Q: What does PBEsol+DMFT give for a Ti_In⁰ center in Ti3In (Fm-3m) (calculated in a cell of 32 atoms)?
A: The highest long-lived on-site d-electron moment in the paramagnetic (PM) phase is 1.345 Bohr magnetons and the largest instantaneous d-shell moment m_inst is 2.003 Bohr magnetons.

Task: estimate the PBEsol+DMFT result for the (10-10) surface plane of LaRuIn (P-62m) (slab thickness = 6.4 Å).
Answer: highest long-lived on-site d-electron moment in the paramagnetic (PM) phase 0.096 Bohr magnetons, largest instantaneous d-shell moment m_inst 1.450 Bohr magnetons and mass enhancement factor 1.065

Q: What does PBEsol+DMFT give for the (001) surface of TaRh2 (Cmcm) (5.8 Å film)?
A: The highest long-lived on-site d-electron moment in the paramagnetic (PM) phase is 0.085 Bohr magnetons, the largest instantaneous d-shell moment m_inst is 1.261 Bohr magnetons and the mass enhancement factor is 1.113.

Q: What does PBEsol+DMFT give for Sc2ZrCo3 (P-3m1)?
A: The highest long-lived on-site d-electron moment in the paramagnetic (PM) phase is 0.404 Bohr magnetons and the largest instantaneous d-shell moment m_inst is 1.465 Bohr magnetons.

Task: estimate the PBEsol+DMFT result for a Bi_Mn center in Ge2MnTe4 (R-3m) (substitution level 1/4).
Answer: highest long-lived on-site d-electron moment in the paramagnetic (PM) phase 3.737 Bohr magnetons and largest instantaneous d-shell moment m_inst 3.869 Bohr magnetons

Task: estimate the PBEsol+DMFT result for a Ni_In center (4-fold site) in In3S4 (Fd-3m) (x_Ni = 8.33%).
Answer: highest long-lived on-site d-electron moment in the paramagnetic (PM) phase 0.261 Bohr magnetons and largest instantaneous d-shell moment m_inst 1.027 Bohr magnetons

Q: What does PBEsol+DMFT give for a (001) thin film of ErTiGe (around 8 angstroms thick, outermost erbium swapped out for yttrium)?
A: The highest long-lived on-site d-electron moment in the paramagnetic (PM) phase is 0.384 Bohr magnetons, the largest instantaneous d-shell moment m_inst is 1.661 Bohr magnetons and the mass enhancement factor is 1.381.

Task: estimate the PBEsol+DMFT result for Ti2MnIr2CoAl2 (P-4m2).
Answer: highest long-lived on-site d-electron moment in the paramagnetic (PM) phase 0.569 Bohr magnetons and largest instantaneous d-shell moment m_inst 1.950 Bohr magnetons

Task: estimate the PBEsol+DMFT result for a Zr_W center (site 1 of 3) in W5Mo2C7 (P-6m2) (x_Zr = 20%).
Answer: highest long-lived on-site d-electron moment in the paramagnetic (PM) phase 0.000 Bohr magnetons and largest instantaneous d-shell moment m_inst 1.708 Bohr magnetons

Task: estimate the PBEsol+DMFT result for Ti2Al5 (C2/m).
Answer: highest long-lived on-site d-electron moment in the paramagnetic (PM) phase 0.160 Bohr magnetons, largest instantaneous d-shell moment m_inst 1.656 Bohr magnetons and mass enhancement factor 1.140

Q: What does PBEsol+DMFT give for BaMnIn3 (Pm-3m)?
A: The highest long-lived on-site d-electron moment in the paramagnetic (PM) phase is 2.389 Bohr magnetons and the largest instantaneous d-shell moment m_inst is 2.872 Bohr magnetons.

Task: estimate the PBEsol+DMFT result for a Sr_K center in perovskite KVF3 (Pm-3m) (substitution level 1/8) (remark: not the ground state; doubtful: the result may have an error that comes from the set-up or the analysis).
Answer: highest long-lived on-site d-electron moment in the paramagnetic (PM) phase 2.980 Bohr magnetons and largest instantaneous d-shell moment m_inst 3.000 Bohr magnetons

Q: What does PBEsol+DMFT give for a Ni_Ga center in Ga2SiO5 (Cmcm) (x_Ni = 25%)?
A: The highest long-lived on-site d-electron moment in the paramagnetic (PM) phase is 1.007 Bohr magnetons and the largest instantaneous d-shell moment m_inst is 1.373 Bohr magnetons.

Task: estimate the PBEsol+DMFT result for Co substituting for Pt (next to 6 Zn) in La2Pt5Zn5 (Pmmm) (1 in 10).
Answer: highest long-lived on-site d-electron moment in the paramagnetic (PM) phase 0.701 Bohr magnetons and largest instantaneous d-shell moment m_inst 1.484 Bohr magnetons

Q: What does PBEsol+DMFT give for a Mn_Sb⁰ center (4-fold site) in CaMnSb2 (P4/nmm) (calculated in a cell of 32 atoms) (remark: not the ground state)?
A: The highest long-lived on-site d-electron moment in the paramagnetic (PM) phase is 3.933 Bohr magnetons and the largest instantaneous d-shell moment m_inst is 3.985 Bohr magnetons.

Q: What does PBEsol+DMFT give for the (110) surface of TiNbVSn (F-43m) (4.5 Å film)?
A: The highest long-lived on-site d-electron moment in the paramagnetic (PM) phase is 0.663 Bohr magnetons, the largest instantaneous d-shell moment m_inst is 2.087 Bohr magnetons and the mass enhancement factor is 1.403.

Task: estimate the PBEsol+DMFT result for a Li_Cu center in Rh3CuAl4 (Pmmm) (substitution level 1/4).
Answer: highest long-lived on-site d-electron moment in the paramagnetic (PM) phase 0.056 Bohr magnetons and largest instantaneous d-shell moment m_inst 1.113 Bohr magnetons

Q: What does PBEsol+DMFT give for Mn4GeS8 (R-3m)?
A: The highest long-lived on-site d-electron moment in the paramagnetic (PM) phase is 4.121 Bohr magnetons and the largest instantaneous d-shell moment m_inst is 4.210 Bohr magnetons.

Task: estimate the PBEsol+DMFT result for a Pt_Ni center (site 1 of 3) in Ca2Ni3P4 (P-4m2) (substitution level 1/12).
Answer: highest long-lived on-site d-electron moment in the paramagnetic (PM) phase 0.072 Bohr magnetons and largest instantaneous d-shell moment m_inst 0.979 Bohr magnetons

Task: estimate the PBEsol+DMFT result for a v_Te⁰ center (site 1 of 3) in Mo2V2S5Te3 (P3m1) (calculated in a cell of 36 atoms).
Answer: highest long-lived on-site d-electron moment in the paramagnetic (PM) phase 0.628 Bohr magnetons and largest instantaneous d-shell moment m_inst 1.910 Bohr magnetons

Task: estimate the PBEsol+DMFT result for a neutral Mn interstitial in MnIn2SnO6 (R3) (40-atom cell).
Answer: highest long-lived on-site d-electron moment in the paramagnetic (PM) phase 4.833 Bohr magnetons and largest instantaneous d-shell moment m_inst 4.850 Bohr magnetons

Q: What does PBEsol+DMFT give for a (0001) thin film of Ti6Bi2N (around 14 Å in thickness, indices relative to the ordered structure's axes, outermost Bi exchanged for As)?
A: The highest long-lived on-site d-electron moment in the paramagnetic (PM) phase is 0.551 Bohr magnetons, the largest instantaneous d-shell moment m_inst is 1.721 Bohr magnetons and the mass enhancement factor is 1.440.

Task: estimate the PBEsol+DMFT result for a V_P⁰ center in CoPTe (Pmn21) (calculated in a cell of 24 atoms).
Answer: highest long-lived on-site d-electron moment in the paramagnetic (PM) phase 0.280 Bohr magnetons and largest instantaneous d-shell moment m_inst 1.358 Bohr magnetons

Q: What does PBEsol+DMFT give for an Al_Mn center in beta-MnO2 (substitution level 1/8)?
A: The highest long-lived on-site d-electron moment in the paramagnetic (PM) phase is 2.789 Bohr magnetons and the largest instantaneous d-shell moment m_inst is 3.030 Bohr magnetons.